La₄ON₃ (No. 221) was studied in DFT-r2SCAN, where its real part of the dielectric function at 633 nm equals 4.3 and its imaginary part of the dielectric constant at a wavelength of 633 nm equals 2.5. Within r2SCAN+U, LiCrCO₇S (No. 4) is found to have an electron density-of-states effective mass of 7.0 m0, a conduction-band effective DOS at 300 K of 4.7e+20 cm⁻³, an energy offset of the next same-spin conduction band of 0.48 eV, a hole eff. mass of 11 m0, a m_dh* of 11 m0 and a N_V (300 K) of 9.2e+20 cm⁻³. SnPt₂Y (No. 63) was studied in DFT-r2SCAN, where its mean Bader basin volume V_Bader of Y equals 14.2 Å³, its mean Bader basin volume V_Bader of Pt equals 23.9 Å³ and its mean Bader basin volume V_Bader of Sn equals 18.6 Å³. UCrLiS₄ (No. 74) was studied in DFT-r2SCAN, where its on-site magnetic moment m_Cr equals 2.83 μ_B and its on-site magnetic moment m_U equals 1.94 μ_B. KLi₂O₃H₃ (No. 11) was studied in r2SCAN+rVV10 shifted to the HSE06 gap, where its n(0) equals 1.54, its ε_inf equals 2.37, its 589 nm refractive index equals 1.55, its long-wavelength refractive-index anisotropy equals 0.035, its double refraction for 589 nm light equals 0.035 and its Abbe number equals 66. GaCu₃La₃ (No. 63) was studied in DFT-r2SCAN, where its DOS(E_F) equals 0.83 per eV per atom. Within DFT-r2SCAN, Nb₃Ta₄ (No. 166) is found to have a modulus of rigidity (G) of 54.0 GPa, a Young's modulus of elasticity of 148 GPa, a Poisson ratio of 0.37, a density ρ of 13.2 g/cm3, a bulk modulus B of 191 GPa and a universal anisotropy factor A_U of 0.02. Within r2SCAN shifted to the HSE06 gap+SOC, AlBiBa₂S₅ (No. 36) is found to have a n(0) of 2.50, an ε_inf of 6.24, a 589 nm refractive index of 2.74, a long-wavelength refractive-index anisotropy of 0.096, a double refraction for 589 nm light of 0.144 and a photon energy at which the direct absorption coefficient reaches 1 μm⁻¹ of 2.49 eV. Al₂CaGe₂ (No. 194) was studied in DFT-r2SCAN, where its mean Bader basin volume V_Bader of Ca equals 14.8 Å³, its mean Bader basin volume V_Bader of Al equals 9.1 Å³ and its mean Bader basin volume V_Bader of Ge equals 37.7 Å³. AmLi₅O₅ (No. 12) was studied in DFT-r2SCAN, where its formation energy per atom equals -2.25 eV atom⁻¹. Within DFT-HSE06, C16H16CuN2S4 (P21/c) is found to have a theoretical min. direct gap of 2.94 eV. C₁₄H₁₂N₂NiO₄ (No. 14) was studied in r2SCAN+rVV10 shifted to the HSE06 gap, where its n(0) equals 1.91, its ε_inf equals 3.64, its 589 nm refractive index equals 1.99, its long-wavelength refractive-index anisotropy equals 0.613, its double refraction for 589 nm light equals 0.703 and its Abbe number equals 14. Within DFT-r2SCAN, Sc5Ni2Ge (I4/mcm) is found to have a smallest nickel–nickel separation d_min of 2.55 Å, a first-neighbor distance r(Sc–Ni) of 2.67 Å and a first-neighbor distance r(Sc–Ge) of 2.94 Å. Within DFT-HSE06, SnY₂CaC (No. 123) is found to have a theoretical band-gap energy of 0.00 eV. Ir₂DySi₂ (No. 139) was studied in DFT-r2SCAN, where its real part of the dielectric function at 633 nm equals 3.0 and its imaginary part of the dielectric constant at a wavelength of 633 nm equals 15. RhY₂Si₂ (No. 12) was studied in DFT-r2SCAN, where its Fermi-level DOS projected onto Y 4d orbitals (per eV per Y atom) equals 0.49, its Fermi-level DOS projected onto Rh 4d orbitals (per eV per Rh atom) equals 0.47 and its Fermi-level DOS projected onto Si 3p orbitals (per eV per Si atom) equals 0.21. Ga₁₂CoLa₄ (No. 229) was studied in DFT-r2SCAN, where its theoretical band-gap energy equals 0.00 eV. Within DFT-r2SCAN, GaRh₂Sr₂ (No. 15) is found to have a bulk elastic modulus of 68 GPa. Zr8FeRh3 (C222) was studied in DFT-r2SCAN, where its Fermi-level DOS projected onto Zr 4d orbitals (per eV per Zr atom) equals 1.25, its Fermi-level DOS projected onto Fe 3d orbitals (per eV per Fe atom) equals 0.93 and its Fermi-level DOS projected onto Rh 4d orbitals (per eV per Rh atom) equals 0.39. Within r2SCAN+rVV10, Li₂RbSbI₆ (No. 148) is found to have a first-neighbor distance r(Li–I) of 2.96 Å, a first-neighbor distance r(Sb–I) of 3.02 Å and a first-neighbor distance r(Rb–I) of 3.62 Å. Within r2SCAN+rVV10, RbK5Br6 (C2/m) is found to have a principal component of the electric field gradient at the rubidium site of 0.139 ×10²¹ V/m², an asymmetry parameter η of the Rb EFG tensor of 0.17, an absolute value of eQV_zz/h at the rubidium nucleus of 0.448 MHz and a position of the highest-frequency peak in the rubidium NQR spectrum of 0.225 MHz. SnY₆Te₂Se₃ (No. 12) was studied in r2SCAN+rVV10, where its V/N equals 26.4 Å3/atom. Within DFT-r2SCAN, Pd₆NiCo₂ (No. 12) is found to have a V/N of 13.8 Å3/atom. Within DFT-r2SCAN, LaIrInGa4 (P4/mmm) is found to have a perceptual lightness L* of 76, a CIELAB red-green coordinate a* of 7, a CIE b* of 0.00 and a C* value in CIELAB color space of 7.